First-principles data

Crystal, Space group, Case, Theory, Remark, Result
a-InGaZnO (In:Ga:Zn = 3:2:1), -, "Ga atom (bonded to 4 O at 1.83 to 1.95 Å), quenched structure 8, no defects", r2SCAN with semicore states, such values missed their lab check; a learned potential made the glass, ⁷¹Ga C_Q 26.2 MHz
baddeleyite-type hafnium oxide, -, "Ta(Hf)–Ba(Hf) complex, net magnetization 0 μB (q = -1), 1 μB (q = -2)", DD-r2SCAN, "from an extrapolated curve; such barriers missed their lab check, and real ones can be far lower", "classical e⁻ capture barrier (CCD curve crossing, q_initial = -1) 0.01 eV"
hexagonal La2O3, P-3m1, "N on O's site, net spin 1 μB at charge +6 and 0 μB at charge +5, in a metastable form at charge +5", DD-r2SCAN, it has rearranged away from the named sites; one charge is never the lowest (negative U); an unsure charge correction; from an extrapolated curve; such values missed their lab check, "E_rel (q = +6, from the q = +5 geometry) 1.56 eV; Huang–Rhys factor S for relaxation in charge state +6 from the geometry of charge state +5 42"
a-InGaZnO (In:Ga:Zn = 2:1:2), -, "O atom (bonded to 2 Ga and 2 Zn; 3.45 Å from the defect) at an O vacancy holding two H (charge +2; as one H on metal and a hydroxyl; the missing O was bonded to 2 In and 1 Zn; nearest metals In at 1.8 Å, Zn at 2.5 Å, Zn at 2.7 Å, In at 2.8 Å and Zn at 3.2 Å)", HSE06 on r2SCAN geometries, such values missed their lab check; a learned potential made the glass; the structure isn't a minimum in HSE06; includes a lasting rearrangement of the glass, NQCC C_Q for ¹⁷O -3.44 MHz